Simulation summary

(0 1 0) AuAsTe surface [Cm], 10.0-Å-thick slab | PBEsol | γ_surf 0.8 J/m²
Co2NiAl5 [I4mm], (100) surface, 7.9 Å film | r2SCAN | γ_surf 1.6 J/m²
(11-20) In2Ga2PSb3 surface [R-3m], 4.0-Å-thick slab | r2SCAN | γ_surf 0.2 J/m²
(1 0 0) FePt2Ni surface [I-4m2], 3.7-Å-thick slab | LDA (remark: doubtful: it includes the strain energy of another functional's geometry) | γ_surf 2.5 J/m²
(1 0 0) BaCu8P4 surface [P-1], 15.1-Å-thick slab | HISS (remark: doubtful: it includes the strain energy of another functional's geometry) | γ_surf 0.9 J/m²
millerite (NiS), (11-20) face, 4.7-Å-thick slab | PET-OMat-S (machine-learned potential) | γ_surf 0.6 J/m²
(11-20) Mg6Ir2Ag surface [P-3m1], 9.1-Å-thick slab | LDA (remark: doubtful: it includes the strain energy of another functional's geometry) | γ_surf 1.4 J/m²
Cr3N [P6322], (11-20) surface, 11.5 Å film | mBEEF (remark: doubtful: it includes the strain energy of another functional's geometry) | γ_surf 2.5 J/m²
(1 0 0) Fr2SnI4 surface [I4/mmm], 15.3-Å-thick slab | r2SCAN | γ_surf 0.1 J/m²
(0 1 0) Sr2ScZrO6 surface [P2_1/c], 11.6-Å-thick slab | PBEsol | γ_surf 1.1 J/m²
(1 1 0) Ti4TaAl5 surface [P2/m], 5.2-Å-thick slab | r2SCAN+SOC | γ_surf 2.2 J/m²
(1 1 0) Pt surface [I4/mmm], 16.6-Å-thick slab | LDA (remark: doubtful: it includes the strain energy of another functional's geometry) | γ_surf 1.9 J/m²; vs measured: Pt (Fm-3m): mean surface energy 2.28 J/m² (polycrystal)